Computed values

DFT (r2SCAN) run on La2PdZn (P2_1/m) finished: electron occupation of the 3d subshell per zinc atom = 9.9, occupied Zn 3d band center relative to the Fermi level = -7.35 eV